CoGaGe2 in Cmcm was studied in DFT-r2SCAN, where its elastic stiffness constant C44 equals 70.0 GPa, its elastic stiffness constant C55 equals 62.8 GPa and its elastic stiffness constant C66 equals 35.7 GPa.
Ba3P4O13 in P-1 was studied in DFT-r2SCAN, where its elastic stiffness constant C24 equals 6.0 GPa, its elastic stiffness constant C25 equals -0.6 GPa, its elastic stiffness constant C26 equals 8.8 GPa, its elastic stiffness constant C34 equals -10.0 GPa, its elastic stiffness constant C35 equals -10.4 GPa and its elastic stiffness constant C36 equals 6.7 GPa.